Within r2SCAN+D3(BJ), In7GaSe8 [Cm] is found to have an average spacing between adjacent layers of 8.392 Å.
Within r²SCAN, Pb substituting for Sn (site 2 of 6) in Sn3GeSi2 [Cm] (1 in 18) is found to have a substitution energy of 0.50 eV.